{"compound": "Sn3S4Se2", "space_group": "R3", "system": "nanosheet, 3-layer", "method": "HISS", "remark": "doubtful", "E_vac − E_CBM [eV]": 4.88}